With r2SCAN meta-GGA, we obtain for the (20-21) face of trigonal TiV2Co9 [P-3m1] a work function of 4.9 eV.
With r2SCAN meta-GGA, we obtain for the (113) face of tetragonal VNi9In2 [P4/mmm] a surface energy of 1.7 J/m2.
With r2SCAN meta-GGA, we obtain for Ba2Zn3Se5 [Pca21] a calculated least direct gap of 1.26 eV.
With r2SCAN meta-GGA, we obtain for CaMnAs [P4/nmm] (remark: the magnetic order is undecided) a largest atomic moment of 3.97 μB, a magnetisation of 0.75 T and a size of the spin polarisation at Fermi level of 98 %.
With r2SCAN meta-GGA, we obtain for MoN [Pm-3m] a density of 7.98 g/cm³, a cohesive energy of 5.65 eV/atom and a states at Fermi level of 0.384 per eV per atom. Experimentally, MoN (hexagonal) has a density of 9.18 g/cm³ (theoretical density).
Calculations on the (113) face of tetragonal ZrMnPd6 [P4/mmm] with r2SCAN meta-GGA yield a surface energy of 1.8 J/m2.
Calculations on orthorhombic Au4MoTe4 [Pca21] with r2SCAN+rVV10 yield a density of 9.66 g/cm³, an energy above competing phases of 63 meV/atom and a cohesive energy of 3.55 eV/atom.
With r2SCAN+U+rVV10, we obtain for hexagonal CuFeRh2O5 [P63/mmc] a density of 6.66 g/cm³ and an energy above competing phases of 43 meV/atom.
With r2SCAN+U, we obtain for SrGe2VO6 [C2/c] a volume of 13 Å³/atom.
With r2SCAN meta-GGA, we obtain for ZrSnSiO6 [P2/c] a volume of 12 Å³/atom.
With r2SCAN meta-GGA, we obtain for trigonal Ti3Nb2Mn6Al [P-3m1] a bulk modulus of 99 GPa.
Calculations on orthorhombic Y6Co13Cu5 [Amm2] with r2SCAN meta-GGA yield a formation energy of -0.1 eV/atom.
With r2SCAN meta-GGA, we obtain for trigonal MnFeSc2O6 [P31m] a gain of a non-collinear order over the lowest collinear one of 10.4 meV per magnetic atom, a gain of a non-collinear order with the crystal held of 16.0 meV per magnetic atom, a gain of a non-coplanar order over the lowest flat or collinear one of 0.0 meV per magnetic atom, a gain of the lowest order found, collinear or not, over the try's own of 11.8 meV per magnetic atom, an angle between the nearest spins that lie on no one line of 120 ° and a net moment per magnetic atom with spins free to turn of 0.00 μB.
Calculations on hexagonal Cr2ZnGe [P63/mmc] with r2SCAN meta-GGA yield a magnetic moment of 0.0 μB/atom.
With r2SCAN+U+rVV10, we obtain for triclinic MnNbP2O6 [P1] a density of 3.97 g/cm³ and an energy above competing phases of 253 meV/atom.
With r2SCAN meta-GGA, we obtain for cubic LiCa4B3N6 [Im-3m] a formation energy of -1.3 eV/atom.